First-principles data

We ran HSE06+D3(BJ) on trigonal Hf4SnS3Se7 (P3m1) and found that its calculated widest gap near the Fermi level is 0.961 eV and its calculated gap between filled and empty levels is 0.961 eV.

We ran HSE06 hybrid DFT on a Se dopant on a Ni site in orthorhombic BaNiO2 (Cmcm) (site fraction 1/8) and found that its calculated widest gap near the Fermi level is 3.046 eV and its calculated gap between filled and empty levels is 3.046 eV.

When an In dopant on a Ge site (site 5 of 5) in trigonal Sn5Ge5Si6 (P3m1) (site fraction 1/15) is calculated with HSE06 hybrid DFT, the calculated widest gap near the Fermi level is 0.272 eV and the calculated gap between filled and empty levels is 0.000 eV.

When orthorhombic KLiBr2 (Cmcm) is calculated with DD-r²SCANH, the calculated widest gap near the Fermi level is 7.422 eV and the calculated gap between filled and empty levels is 7.422 eV.

We ran HSE06 hybrid DFT on a neutral B vacancy (next to 2 As and 2 P) in B4P2AsSb (Pmm2) (32-atom cell) (remark: doubtful) and found that its calculated widest gap near the Fermi level is 0.761 eV, its net spin moment of the cell is 0.250 μB and its largest spin moment on one atom is 0.046 μB.

We ran EV93 on Zn7S4Se3 (R3) and found that its calculated widest gap near the Fermi level is 2.358 eV and its calculated gap between filled and empty levels is 2.358 eV.

When a Sn dopant on an In site (next to 4 P) in monoclinic In2Al5P4Sb3 (Cm) (10% Sn-doped) is calculated with mBEEF, the calculated widest gap near the Fermi level is 0.316 eV and the calculated gap between filled and empty levels is 0.316 eV.

We ran HSE06 hybrid DFT on the neutral O vacancy (site 2 of 5) in tetragonal HfZrO4 (I4_1md) (48-atom simulation cell) and found that its calculated widest gap near the Fermi level is 3.333 eV and its calculated gap between filled and empty levels is 2.047 eV.